{"formula": "hexagonal NiFe", "sg": "P-6m2", "xc": "DFT (PBEsol)", "density of states within about 0.2 eV of the Fermi level [states/eV per atom]": 0.945, "mean Fermi velocity [10⁵ m/s]": 3.160, "spin polarisation near the Fermi level [%]": -42.14, "largest spin moment on one atom [μB]": 2.337, "Drude plasma energy (mean over directions) [eV]": 5.660, "Drude plasma energy (in the basal plane) [eV]": 5.890, "observed": "Fe0.5Ni0.5 (alloy, Fm-3m): ordered moment 2.54 μB (single crystal, for Fe, 300 K, disordered, neutron scattering)"}
{"formula": "RuCoPdSi6", "sg": "I4mm", "xc": "MACE-MPA-0 (machine-learned potential)", "lowest optical phonon at the zone centre (negative if imaginary) [cm⁻¹]": 86.45}